Simulation summary

r²SCAN+rVV10 gives Ti-doped polar orthorhombic HfO2 (Pca2₁) with Ti on 3.12% of cation sites (cell relaxed to zero stress, single Hf31TiO64 SQS, lowest-energy polarization inversion path found with no imposed uniformity, 32 f.u.) (remark: not checked against measurements) a switching barrier of 60.2 meV per formula unit. LDA gives polar orthorhombic (Pca21) HfO2 ((001)-oriented film under -3% epitaxial (biaxial) strain, coherent switching in which polar and spacer layers interchange) (remark: not checked against measurements) a switching barrier of 81.2 meV per formula unit and a spontaneous polarization (half the charge switched along c) of 65.1 μC/cm². r²SCAN+rVV10 predicts that HfO2 in the polar orthorhombic Pca2_1 structure with Al replacing 6.25% and Sc replacing 6.25% of the cations, charge-balanced by vacancies on 3.12% of the O sites (fully relaxed at zero stress, one Hf28Al2Sc2O62 special quasirandom structure, uniform switching path that exchanges the polar and spacer layers) (remark: not checked against measurements) has a switching barrier of 44.3 meV per formula unit, an energy of the reversed state relative to the start, with the dopants left in place of 30.0 meV per formula unit and a spontaneous polarization (half the charge switched along c) of 42.1 μC/cm². HSE06 on r²SCAN+rVV10 geometries gives ZrO2:Ga (Pca2₁, 12.5% cation-site substitution, 3.12% of O sites vacant for charge balance) (zero stress, single Zr28Ga4O62 SQS, homogeneous polarization switching via Pbcm, O ions crossing the cation planes) (remark: not checked against measurements; the polar phase is strongly distorted; includes an atom's hop to another site) a switching barrier of 169.4 meV per formula unit. HSE06 on r²SCAN+rVV10 geometries predicts that HfO2:Sr (Pca2₁, 6.25% cation-site substitution, 3.12% of O sites vacant for charge balance) (zero stress, single Hf30Sr2O62 SQS, homogeneous polarization switching via Pbcm, O ions crossing the cation planes) (remark: not checked against measurements) has a switching barrier of 165.3 meV per formula unit. LDA predicts that Y-doped wurtzite Al0.67Sc0.33N with Y on 12.5% of cation sites (zero stress, one Al26Sc16Y6N48 SQS supercell, coherent switching path through the planar layered-hexagonal structure) (remark: not checked against measurements) has a switching barrier of 54.9 meV per formula unit and an energy of the reversed state relative to the start, with the dopants left in place of 8.0 meV per formula unit. r2SCAN gives Lu-doped wurtzite GaN with Lu on 8.33% of cation sites ((0001) thin film, -1% epitaxial strain, one Ga44Lu4N48 SQS supercell, lowest unconstrained path found for ferroelectric switching of 48 f.u.) (remark: not checked against measurements) a switching barrier of 105.4 meV per formula unit. r²SCAN+rVV10 predicts that Ti-doped polar orthorhombic Hf0.5Zr0.5O2 (Pca2₁) with Ti on 6.25% of cation sites (zero stress, single Hf15Zr15Ti2O64 SQS, homogeneous polarization switching via Pbcm, O ions crossing the cation planes) (remark: not checked against measurements) has a switching barrier of 135.2 meV per formula unit, an energy of the reversed state relative to the start, with the dopants left in place of 0.4 meV per formula unit and a spontaneous polarization (half the charge switched along c) of 68.4 μC/cm². HSE06 on r²SCAN+rVV10 geometries predicts that Pca2₁ ZrO2 with Ca on 3.12% and Ta on 6.25% of the cation sites (zero stress, single Zr29Ta2CaO64 SQS, homogeneous polarization switching via Pbcm, O ions crossing the cation planes) (remark: not checked against measurements) has a switching barrier of 162.2 meV per formula unit. r²SCAN+rVV10 gives ZrO2:Ce in the polar orthorhombic phase at 12.5% cation substitution, the dopants filling adjacent (010) cation planes in turn (Zr28Ce4O64 cell at zero stress, most favorable ferroelectric switching path found without constraints in 32 formula units) (remark: not checked against measurements) a switching barrier of 17.6 meV per formula unit. r²SCAN+rVV10 predicts that wurtzite GaN with La on 8.33% of the cation sites ((0001) film at -2% biaxial strain, one quasi-random Ga44La4N48 cell, lowest unconstrained path found for polarization reversal in 48 formula units) (remark: not checked against measurements) has a switching barrier of 93.7 meV per formula unit. LDA predicts that Pca2₁ ZrO2 with Y on 12.5% and Mo on 6.25% of the cation sites (fully relaxed at zero stress, one Zr26Y4Mo2O64 special quasirandom structure, uniform switching path that exchanges the polar and spacer layers) (remark: not checked against measurements) has a switching barrier of 17.6 meV per formula unit, an energy of the reversed state relative to the start, with the dopants left in place of 5.8 meV per formula unit and a spontaneous polarization (half the charge switched along c) of 52.2 μC/cm². r2SCAN predicts that Pca21-phase HfO2 with calcium on 3.12% of its cation sites, 1.56% of its O sites vacant to compensate and a further 1.56% vacant without compensation (fully relaxed at zero stress, one Hf31CaO62 special quasirandom structure, uniform switching path that exchanges the polar and spacer layers) (remark: not checked against measurements) has a switching barrier of 71.4 meV per formula unit, an energy of the reversed state relative to the start, with the dopants left in place of 22.2 meV per formula unit and a spontaneous polarization (half the charge switched along c) of 48.8 μC/cm². r2SCAN gives Ca and Hf co-doped wurtzite GaN (4.17% and 4.17% of cation sites, respectively) (zero stress, one Ga44Ca2Hf2N48 SQS supercell, coherent switching path through the planar layered-hexagonal structure) (remark: not checked against measurements) a switching barrier of 419.1 meV per formula unit, an energy of the reversed state relative to the start, with the dopants left in place of 3.5 meV per formula unit and a spontaneous polarization (half the charge switched along c) of 128.8 μC/cm². r2SCAN gives polar orthorhombic (Pca21) Hf0.5Zr0.5O2 with Ti on 6.25% of the cation sites ((111) film at +1% biaxial strain, one quasi-random Hf15Zr15Ti2O64 cell, uniform polarization reversal through the tetragonal structure) (remark: not checked against measurements) a switching barrier of 53.8 meV per formula unit, an energy of the reversed state relative to the start, with the dopants left in place of 4.5 meV per formula unit and a spontaneous polarization (half the charge switched along c) of 46.9 μC/cm². r²SCAN+rVV10 predicts that polar orthorhombic (Pca21) HfO2 with Ca on 3.12% of the cation sites and compensating vacancies on 1.56% of the O sites ((001) film at +2% biaxial strain, one quasi-random Hf31CaO63 cell, lowest unconstrained path found for polarization reversal in 32 formula units) (remark: not checked against measurements; the path passes a structure below both polar states; its saddle is one of uniform reversal) has a switching barrier of 16.6 meV per formula unit. PBEsol predicts that polar o-phase HfO2 with Zr replacing 50% of the cations plane by plane, in adjacent cation planes normal to its a axis (zero stress, Hf16Zr16O64 supercell, homogeneous switching via Pbcm with O atoms crossing the cation planes) (remark: not checked against measurements) has a switching barrier of 152.4 meV per formula unit, an energy of the reversed state relative to the start, with the dopants left in place of 0.0 meV per formula unit and a spontaneous polarization (half the charge switched along c) of 66.8 μC/cm². LDA gives Pca2₁ Hf0.5Zr0.5O2 with Gd on 6.25% and Ta on 6.25% of the cation sites (cell relaxed to zero stress, single Hf14Zr14Gd2Ta2O64 SQS, lowest-energy polarization inversion path found with no imposed uniformity, 32 f.u.) (remark: not checked against measurements; its saddle is one of uniform reversal) a switching barrier of 39.9 meV per formula unit. r2SCAN predicts that Hf0.5Zr0.5O2:La (Pca2₁, 6.25% cation-site substitution, 1.56% of O sites vacant for charge balance) ((111) epitaxial film, biaxial strain of -1%, alloy modelled by one Hf15Zr15La2O63 SQS, spatially uniform switching by oxygen transit through the metal planes, via Pbcm) (remark: not checked against measurements) has a switching barrier of 142.9 meV per formula unit, an energy of the reversed state relative to the start, with the dopants left in place of 9.2 meV per formula unit and a spontaneous polarization (half the charge switched along c) of 65.6 μC/cm². HSE06 on r²SCAN+rVV10 geometries gives Pca2₁ HfO2 with 3.12% Gd on cation sites and 1.56% F on anion sites (fully relaxed at zero stress, one Hf31GdO63F special quasirandom structure, uniform switching path that exchanges the polar and spacer layers) (remark: not checked against measurements; may be too low, as this method's own top may lie elsewhere; another path to the same state is lower) a switching barrier of 51.9 meV per formula unit. r2SCAN predicts that HfO2:Al (Pca2₁, 6.25% cation-site substitution, 1.56% of O sites vacant for charge balance) (fully relaxed at zero stress, one Hf30Al2O63 special quasirandom structure, uniform switching path that exchanges the polar and spacer layers) (remark: not checked against measurements; another path to the same state is lower) has a switching barrier of 52.3 meV per formula unit. HSE06 on r²SCAN+rVV10 geometries gives Zn and Ta co-doped wurtzite AlN (8.33% and 4.17% of cation sites, respectively) (cell relaxed to zero stress, single Al42Zn4Ta2N48 SQS, lowest-energy polarization inversion path found with no imposed uniformity, 48 f.u.) (remark: not checked against measurements) a switching barrier of 83.1 meV per formula unit. HSE06 on r²SCAN+rVV10 geometries gives wurtzite GaN with Lu on 16.7% of the cation sites ((0001) film at -2% biaxial strain, one quasi-random Ga40Lu8N48 cell, lowest unconstrained path found for polarization reversal in 48 formula units) (remark: not checked against measurements) a switching barrier of 96.0 meV per formula unit. HSE06 on r²SCAN+rVV10 geometries predicts that Y-doped wurtzite Ga0.75Sc0.25N with Y on 2.08% of cation sites (cell relaxed to zero stress, single Ga35Sc12YN48 SQS, lowest-energy polarization inversion path found with no imposed uniformity, 48 f.u.) (remark: not checked against measurements) has a switching barrier of 86.1 meV per formula unit. PBEsol gives wurtzite-structure GaN with 6.25% cation-site occupancy by zirconium and 2.08% charge-compensating metal-site vacancies (cell relaxed to zero stress, single Ga44Zr3N48 SQS, lowest-energy polarization inversion path found with no imposed uniformity, 48 f.u.) (remark: not checked against measurements) a switching barrier of 96.5 meV per formula unit. LDA gives ferroelectric orthorhombic (Pca2_1) Hf0.75Zr0.25O2 with 1.56% uncompensated oxygen vacancies (per O site) (zero stress, single Hf24Zr8O63 SQS, homogeneous polarization switching via Pbcm, O ions crossing the cation planes) (remark: not checked against measurements) a switching barrier of 143.8 meV per formula unit, an energy of the reversed state relative to the start, with the dopants left in place of 1.5 meV per formula unit and a spontaneous polarization (half the charge switched along c) of 66.2 μC/cm². HSE06 on r²SCAN+rVV10 geometries predicts that V-substituted orthorhombic Pca2_1 HfO2 (V on 12.5% of cation sites) compensated by vacancies on 3.12% of cation sites (zero stress, single Hf27V4O64 SQS, homogeneous polarization switching via Pbcm, O ions crossing the cation planes) (remark: not checked against measurements) has a switching barrier of 193.1 meV per formula unit. r²SCAN+rVV10 predicts that wurtzite-structure Al0.67Sc0.33N with 6.25% cation-site occupancy by silicon and 2.08% charge-compensating metal-site vacancies (cell relaxed to zero stress, single Al28Sc16Si3N48 SQS, lowest-energy polarization inversion path found with no imposed uniformity, 48 f.u.) (remark: not checked against measurements) has a switching barrier of 64.5 meV per formula unit. HSE06 on r²SCAN+rVV10 geometries gives Si-doped polar orthorhombic ZrO2 (Pca2₁) with Si on 6.25% of cation sites ((111)-oriented film at -1% epitaxial strain, biaxial, one Zr30Si2O64 special quasirandom structure, uniform switching in which polar layers become spacers and vice versa) (remark: not checked against measurements; the path passes a structure below both polar states) a switching barrier of 11.8 meV per formula unit. HSE06 on r²SCAN+rVV10 geometries gives wz-GaN with Sc on 16.7% of all cation sites, added plane by plane to adjacent (0001) layers (stress-free conditions, Ga40Sc8N48 computational cell, concerted polarization reversal of the whole cell via the layered hexagonal geometry) (remark: not checked against measurements) a switching barrier of 366.1 meV per formula unit. LDA predicts that polar orthorhombic (Pca21) Hf0.5Zr0.5O2 ((001)-oriented film at +1% epitaxial strain, biaxial, one Hf16Zr16O64 special quasirandom structure, uniform switching in which polar layers become spacers and vice versa) (remark: not checked against measurements) has a switching barrier of 60.7 meV per formula unit and a spontaneous polarization (half the charge switched along c) of 53.7 μC/cm². LDA gives Hf0.5Zr0.5O2:Ga (Pca2₁, 6.25% cation-site substitution, 1.56% of O sites vacant for charge balance) (ε = -3% (biaxial), (001) film, Hf15Zr15Ga2O63 SQS supercell, uniform P reversal along the tetragonal-mediated path) (remark: not checked against measurements) a switching barrier of 62.0 meV per formula unit, an energy of the reversed state relative to the start, with the dopants left in place of 40.1 meV per formula unit and a spontaneous polarization (half the charge switched along c) of 56.3 μC/cm².